Calculated properties

1. hexagonal TbPdAl: DFT-r2SCAN density ρ 8.16 g/cm^3, decomposition energy ΔE_d (compound minus competing phases) 11 meV per atom, total density of states (TDOS) at E_F 0.63 per eV per atom
2. Y2Ag3 (I4/mmm): DFT-r2SCAN minimum over directions of the phonon-limited resistivity ρ at room temperature (r2SCAN, with SOC correction if any) 24.49 micro-ohm cm
3. Bi1 Cu7 O12 (Im-3, #204): r2SCAN+U magnetic moment 0.00 μB/atom
4. Fe3 Mn1 O5 (Cmcm, #63): r2SCAN+U volume 10.2 Å³/atom
5. As1 In3 S1 Se2 (Cm, #8): r2SCAN+rVV10 density ρ 5.04 g/cm^3, decomposition energy ΔE_d (compound minus competing phases) 37 meV per atom, cohesive energy E_c 3.35 eV per atom
6. ZrMn6GaSn5 (P-6m2): DFT-r2SCAN magnetic moment 0.00 μB/atom
7. (10-11) Pd2 Sr3 surface (R-3, #148): r2SCAN+rVV10 specific surface energy 0.65 J/m2
8. Al1 Cu1 Mg2 Se4 (Pmn2_1, #31): DFT-r2SCAN magnetic moment 0.00 μB/atom